Computed values

When In4AsP3 (space group Amm2) is calculated with HSE06, the computed least direct gap is 1.11 eV and the computed band gap with spin-orbit coupling is 1.05 eV.

When Al2InAs3 (space group Cc, no. 9) is calculated with r²SCANh, the electronic permittivity is 8.78, the lowest optical vibration at Γ is 59 cm⁻¹ and the highest vibration at Γ, with the longitudinal shift is 386 cm⁻¹.

We ran r²SCAN on Ti2CuIn (space group P4/mmm) and found that its density is 6.79 g/cm³, its energy above competing phases is 47 meV/atom, its cohesive energy is 4.08 eV/atom and its states at Fermi level is 0.60 per eV per atom.

When Zn8Ni4Mg (space group I4/mmm, no. 139) is calculated with r²SCAN, the net magnetic moment is 0.0 μB/atom.

We ran r²SCAN on BaNb2O6 (barium metaniobate) (space group Pbam, no. 55) and found that its lattice thermal conductivity in its best direction at 300 K by the Boltzmann equation in r2SCAN is 6.88 W/(m K).

When Hf3CSb (space group Cmcm, no. 63) is calculated with r²SCAN, the formation energy is -0.8 eV/atom.

When Zn16Cu7Hf6 (space group Fm-3m, no. 225) is calculated with r²SCAN, from the optical spectrum, the plasma energy of the free electrons is 2.56 eV.

We ran HSE06 on ScAlB2O6 (space group R-3, no. 148) and found that its formation energy is -3.0 eV/atom.

When RhTe2 (space group Pa-3) is calculated with r²SCAN, with independent particles, the film's extinction coefficient k at 193 nm is 1.34 and the film's refractive index n at 193 nm is 1.76.

We ran Boltzmann equation in r²SCAN+rVV10 on MoO5P (space group P4/n, no. 85) (remark: without scattering by spins) and found that its ratio of the lattice thermal conductivity in r2SCAN with dispersion forces at 300 K in the best direction to that in the worst is 2.32, its lattice thermal conductivity in its worst direction at 300 K by the Boltzmann equation in r2SCAN is 5.64 W/(m K) and its mean lattice thermal conductivity at 300 K by the Boltzmann equation in r2SCAN is 10.59 W/(m K).

We ran r²SCAN on RhFe3 (space group Fm-3m, no. 225) and found that its bulk modulus is 205 GPa.

We ran HSE06 on Cu2ZnSiS4 (space group Pmn21) and found that its computed band gap is 2.7 eV. In the lab, it shows a band gap of 3.04 eV (orthorhombic, wurtzite-derived).